Calculated properties

Compound; Symmetry; System; Method; E_vac − E_VBM [eV]
silver(I) selenide (Ag2Se); No. 63; (100) surface plane, 6.8 Å film; LAK; 5.4